{"formula": "BaPbTeO6", "sg": "P6322", "xc": "r²SCAN", "magnetic moment per atom [μB/atom]": 0.00}
{"formula": "AcRhGe3 (actinium rhodium germanide)", "sg": "I4mm", "xc": "r²SCAN", "magnetic moment per atom [μB/atom]": 0.00}
{"formula": "Ca-Ag-Al compound Ca9Ag2Al7", "sg": "Pmmm", "xc": "r²SCAN", "magnetic moment per atom [μB/atom]": 0.00}
{"formula": "Na2ICl3", "sg": "C2/m", "xc": "r²SCAN", "magnetic moment per atom [μB/atom]": 0.00}
{"formula": "GdThAsO2", "sg": "Cmce", "xc": "r²SCAN", "magnetic moment per atom [μB/atom]": 0.00}
{"formula": "Sr-Au-In compound SrAu2In", "sg": "Cmcm", "xc": "PBE", "magnetic moment per atom [μB/atom]": 0.00}
{"formula": "CsBr", "sg": "Cmcm", "xc": "HSEsol", "magnetic moment per atom [μB/atom]": 0.00}
{"formula": "Na2Ti3Cl8 (sodium titanium chloride)", "sg": "R-3m", "xc": "PBE", "magnetic moment per atom [μB/atom]": 0.00}
{"formula": "YSiI", "sg": "P-3m1", "xc": "r²SCAN+rVV10", "magnetic moment per atom [μB/atom]": 0.00}
{"formula": "Zn(OH)2·3H2O", "sg": "P1", "xc": "r²SCAN", "magnetic moment per atom [μB/atom]": 0.00}
{"formula": "K2Cu2ZnO4 (potassium copper zinc oxide)", "sg": "I4/mmm", "xc": "r²SCAN", "magnetic moment per atom [μB/atom]": 0.00}
{"formula": "CsV(CO3)2", "sg": "R-3", "xc": "r²SCAN", "magnetic moment per atom [μB/atom]": 0.00}
{"formula": "Mn-Ni-Zn-Al compound Mn3NiZnAl", "sg": "P3m1", "xc": "r²SCAN", "magnetic moment per atom [μB/atom]": 2.01}
{"formula": "GdHfTa3C5 (gadolinium hafnium tantalum carbide)", "sg": "R3m", "xc": "r²SCAN", "magnetic moment per atom [μB/atom]": 0.00}
{"formula": "Cs2Li2NiO4 (cesium lithium nickel oxide)", "sg": "P-1", "xc": "r²SCAN+rVV10", "magnetic moment per atom [μB/atom]": 0.00}
{"formula": "BaSiOS2", "sg": "P212121", "xc": "r²SCAN+rVV10", "magnetic moment per atom [μB/atom]": 0.00}
{"formula": "URh3B2 (uranium rhodium boride)", "sg": "P6/mmm", "xc": "PBE", "magnetic moment per atom [μB/atom]": 0.37}
{"formula": "Cs3Mo3Se4 (cesium molybdenum selenide)", "sg": "P63/m", "xc": "r²SCAN", "magnetic moment per atom [μB/atom]": 0.00}
{"formula": "CsB2F7", "sg": "P21/m", "xc": "r²SCAN0", "magnetic moment per atom [μB/atom]": 0.00}
{"formula": "Li2LuYF8 (lithium lutetium yttrium fluoride)", "sg": "I-4", "xc": "HSE06", "magnetic moment per atom [μB/atom]": 0.00}
{"formula": "NaLaS2 (sodium lanthanum sulfide)", "sg": "P-3m1", "xc": "r²SCAN", "magnetic moment per atom [μB/atom]": 0.00}
{"formula": "RbMnF5 (rubidium manganese fluoride)", "sg": "Immm", "xc": "r²SCAN+U", "magnetic moment per atom [μB/atom]": 0.00}
{"formula": "LiLuO2", "sg": "I41/amd", "xc": "PBE0", "magnetic moment per atom [μB/atom]": 0.00}
{"formula": "K2NiTe2 (potassium nickel telluride)", "sg": "Immm", "xc": "PBE", "magnetic moment per atom [μB/atom]": 0.00}